{"formula": "hexagonal GaInPd2Ti2", "sg": "#187", "case": "point defect Mn_Ti, 1-in-12 replacement", "xc": "r2SCAN", "lattice parameter a [angstrom]": 4.502, "c-axis lattice parameter [angstrom]": 5.590, "avg. dopant–NN distance (14 neighbors) [angstrom]": 2.938, "volume change per atom [%]": 0.934}
{"formula": "orthorhombic IrHfGe", "sg": "#62", "case": "neutral point defect Ir_i, 24-atom simulation cell", "xc": "SG4", "near-Fermi-level density of states (DOS, window half-width ≈ 0.4 eV) [states/eV per atom]": 0.413}
{"formula": "Ti6CO2", "sg": "Pnnm", "case": "neutral Ti vacancy (site 1 of 2), 36-atom cell, from the pure elements", "xc": "PBEsol", "formation energy [eV]": 3.44}
{"formula": "tetragonal SnCu2AgSe4", "sg": "#121", "case": "neutral point defect Sn_Se, 32 atoms per supercell, pure elements as reference", "xc": "PET-OMAD-S (machine-learned potential)", "formation energy [eV]": 0.80}
{"formula": "monoclinic RhMg2Ca8", "sg": "#12", "case": "(001) surface plane, film thickness 20.1 Å", "xc": "LDA", "vacuum work function [eV]": 1.97}
{"formula": "Mn2FeCo", "sg": "I-4m2", "xc": "SevenNet-0 (machine-learned potential)", "min. optical phonon freq. at Γ (imag. as negative) [cm⁻¹]": 123.2}
{"formula": "monoclinic InCuBa3", "sg": "#12", "case": "(110) surface plane, film thickness 8.4 Å", "xc": "HSEsol", "calculated E_gap [eV]": 0.00}
{"formula": "K4PbF6", "sg": "R-3c", "case": "neutral Cu interstitial, 44-atom cell", "xc": "PBEsol", "calculated largest gap near EF [eV]": 1.637, "calculated HOMO-LUMO gap [eV]": 0.485}
{"formula": "orthorhombic MnTeMoO6", "sg": "#18", "case": "freestanding sheet, 1L", "xc": "r2SCAN", "remark": "not the ground state", "E_vac − E_VBM [eV]": 6.36}
{"formula": "monoclinic FeTeSe", "sg": "#10", "case": "point defect Br_Se, 1-in-8 replacement", "xc": "PBEsol", "lattice parameter a [angstrom]": 5.056, "unit-cell parameter b [angstrom]": 3.699, "c-axis lattice parameter [angstrom]": 5.959, "avg. dopant–NN distance (3 neighbors) [angstrom]": 2.461, "volume change per atom [%]": 1.260}
{"formula": "orthorhombic TiSi", "sg": "#65", "case": "(010) surface plane, film thickness 10.3 Å", "xc": "PET-OMat-S (machine-learned potential)", "specific surface energy [J/m²]": 1.03}
{"formula": "tetragonal V3S2", "sg": "#139", "xc": "MS-B86bl", "remark": "doubtful: it includes the strain energy of another functional's geometry", "enthalpy of formation [eV per atom]": -0.67}
{"formula": "cubic GaTi3", "sg": "#221", "case": "(111) surface plane, film thickness 9.2 Å", "xc": "PBEsol", "specific surface energy [J/m²]": 2.07}
{"formula": "In7P2As2Sb3", "sg": "I-4m2", "case": "neutral As vacancy, 28-atom cell, from the pure elements", "xc": "rVV10", "remark": "doubtful: it includes the strain energy of another functional's geometry", "formation energy [eV]": 1.34}
{"formula": "hexagonal V5P3N", "sg": "#193", "case": "neutral point defect Vac_V (8-fold site), 36 atoms per supercell, pure elements as reference", "xc": "BEEF-vdW", "remark": "doubtful: it includes the strain energy of another functional's geometry", "formation energy [eV]": 0.55}
{"formula": "monoclinic BaLiPO4", "sg": "#9", "case": "point defect As_P, 1-in-6 replacement", "xc": "PBEsol", "remark": "doubtful: two programs disagree under PBEsol", "substitution energy [eV]": 4.20}
{"formula": "Nb2CSSe", "sg": "P3m1", "case": "sheet, 1 layer", "xc": "rVV10", "energy of cleavage [J/m²]": 0.53}
{"formula": "Ta3GeSi5", "case": "(001)-oriented slab, ~13 Å slab cut parallel to the {0001} planes of the hexagonal parent structure", "xc": "optB88-vdW", "calculated E_gap [eV]": 0.00}
{"formula": "Ir5InGa4", "sg": "P4/mmm", "xc": "LDA", "remark": "doubtful: it includes the strain energy of another functional's geometry", "enthalpy of formation [eV per atom]": -0.31}
{"formula": "monoclinic ordered HfS0.5Te1.5", "sg": "#6", "case": "point defect P_Te (site 2 of 3), 1-in-12 replacement", "xc": "LDA", "near-Fermi-level density of states (DOS, window half-width ≈ 0.4 eV) [states/eV per atom]": 0.235}
{"formula": "monoclinic AgZnPd10", "sg": "#12", "xc": "SG4", "enthalpy of formation [eV per atom]": -0.11}
{"formula": "θ-MnN", "sg": "#139", "case": "point defect In_Mn, 1-in-16 replacement", "xc": "vdW-DF2", "remark": "doubtful: it includes the strain energy of another functional's geometry", "substitution energy [eV]": 3.23}
{"formula": "orthorhombic Sn3PbSe4", "sg": "#65", "case": "point defect S_Se (next to 1 Pb and 5 Sn), 1-in-16 replacement", "xc": "r²SCAN+rVV10", "remark": "doubtful: it includes the strain energy of another functional's geometry", "substitution energy [eV]": -0.02}
{"formula": "tetragonal BiLa2O2", "sg": "#139", "case": "neutral point defect V_Bi, 25-atom simulation cell", "xc": "r2SCAN", "average outward relaxation of the first-neighbor shell around the defect [angstrom]": -0.036, "largest displacement magnitude among host-lattice atoms [angstrom]": 0.154}